{"formula": "orthorhombic Re4PrSi2", "sg": "Cmmm", "xc": "DFT-PBE", "remark": "4f moments left out", "magnetic moment [μB/atom]": 0.0}
{"formula": "tetragonal IrMgGe", "sg": "P4/nmm", "xc": "DFT-r2SCAN", "magnetic moment [μB/atom]": 0.0}
{"formula": "cubic Mg4N2Te", "sg": "Fd-3m", "xc": "DFT-PBE", "magnetic moment [μB/atom]": 0.0}
{"formula": "NaTiF5", "sg": "P21/m", "xc": "r²SCAN+rVV10", "magnetic moment [μB/atom]": 0.0}
{"formula": "triclinic Cr5Mg2S7", "sg": "P1", "xc": "DFT-r2SCAN", "magnetic moment [μB/atom]": 0.0}
{"formula": "ScAlCO", "sg": "R-3m", "xc": "DFT-r2SCAN", "magnetic moment [μB/atom]": 0.0}
{"formula": "trigonal Na2PoI6", "sg": "P-31m", "xc": "r²SCAN+rVV10", "magnetic moment [μB/atom]": 0.0}
{"formula": "BaBePH", "sg": "P3m1", "xc": "DFT-PBE", "magnetic moment [μB/atom]": 0.0}
{"formula": "orthorhombic NiFeMnAs", "sg": "Cmcm", "xc": "DFT-r2SCAN", "remark": "the magnetic order is undecided", "magnetic moment [μB/atom]": 0.0}
{"formula": "hexagonal MoLa2O6", "sg": "P-62m", "xc": "DFT-r2SCAN", "magnetic moment [μB/atom]": 0.0}
{"formula": "orthorhombic Hf3P2", "sg": "Pnma", "xc": "DFT-r2SCAN", "magnetic moment [μB/atom]": 0.0}
{"formula": "hexagonal In2ZnEu2Li", "sg": "P-6m2", "xc": "DFT-r2SCAN", "magnetic moment [μB/atom]": 0.0}